L10 GaTi (P4/mmm), (001) single crystal, in-plane transport perpendicular to [100], fully diffuse surface scattering (p = 0) / r2SCAN + a Boltzmann size-effect model (remark: not checked against measurements; its bulk resistivity comes from a calculation that missed its lab check) / 295 K resistivity of a 5 nm-thick film 16.7 μΩ cm / 295 K resistivity of a 10 nm-thick film 14.3 μΩ cm / 295 K resistivity of a 20 nm-thick film 13.1 μΩ cm
D019 Ir3Mo, single-crystalline, specularity parameter p = 0, average over crystal orientations / r2SCAN + SOC + a Boltzmann size-effect model (remark: not checked against measurements; its bulk resistivity comes from a calculation that missed its lab check) / 295 K resistivity of a 5 nm-thick film 27.4 μΩ cm / 295 K resistivity of a 10 nm-thick film 22.3 μΩ cm / 295 K resistivity of a 20 nm-thick film 19.7 μΩ cm / 295 K resistivity of a 50 nm-thick film 18.2 μΩ cm
Pd2LuSi2 (I4/mmm), single-crystalline, specularity parameter p = 0, average over crystal orientations / r2SCAN + SOC + a Boltzmann size-effect model (remark: not checked against measurements; its bulk resistivity comes from a calculation that missed its lab check) / 295 K resistivity of a 5 nm-thick film 30.9 μΩ cm / 295 K resistivity of a 10 nm-thick film 24.7 μΩ cm / 295 K resistivity of a 20 nm-thick film 21.4 μΩ cm / 295 K resistivity of a 50 nm-thick film 19.5 μΩ cm
ScGe (Cmcm), (110) top surface, current along [001], single crystal with fully diffuse surfaces / r2SCAN + a Boltzmann size-effect model (remark: not checked against measurements; its bulk resistivity comes from a calculation that missed its lab check) / 295 K resistivity of a 5 nm-thick film 15.1 μΩ cm / 295 K resistivity of a 10 nm-thick film 13.0 μΩ cm / 295 K resistivity of a 20 nm-thick film 11.9 μΩ cm
AgPd5P (P4/mmm), (100) single crystal, in-plane transport perpendicular to [010], fully diffuse surface scattering (p = 0) / r2SCAN + a Boltzmann size-effect model (remark: not checked against measurements; its bulk resistivity comes from a calculation that missed its lab check) / 295 K resistivity of a 5 nm-thick film 21.2 μΩ cm / 295 K resistivity of a 10 nm-thick film 16.5 μΩ cm / 295 K resistivity of a 20 nm-thick film 13.7 μΩ cm
damiaoite (In2Pt), (111) single crystal, transport along [10-1], fully diffuse surface scattering (p = 0) / r2SCAN + a Boltzmann size-effect model (remark: not checked against measurements; its bulk resistivity comes from a calculation that missed its lab check) / 295 K resistivity of a 5 nm-thick film 15.8 μΩ cm / 295 K resistivity of a 10 nm-thick film 10.7 μΩ cm / 295 K resistivity of a 20 nm-thick film 8.06 μΩ cm
InMg (P4/mmm), single-crystalline, specularity parameter p = 0, average over crystal orientations / r2SCAN + a Boltzmann size-effect model (remark: not checked against measurements; its bulk resistivity comes from a calculation that missed its lab check) / 295 K resistivity of a 5 nm-thick film 13.5 μΩ cm / 295 K resistivity of a 10 nm-thick film 9.57 μΩ cm / 295 K resistivity of a 20 nm-thick film 7.43 μΩ cm / 295 K resistivity of a 50 nm-thick film 6.12 μΩ cm
In2IrLi (Fm-3m), single-crystalline, specularity parameter p = 0, average over crystal orientations / r2SCAN + SOC + a Boltzmann size-effect model (remark: not checked against measurements; its bulk resistivity comes from a calculation that missed its lab check) / 295 K resistivity of a 5 nm-thick film 20.2 μΩ cm / 295 K resistivity of a 10 nm-thick film 15.5 μΩ cm / 295 K resistivity of a 20 nm-thick film 12.9 μΩ cm / 295 K resistivity of a 50 nm-thick film 11.4 μΩ cm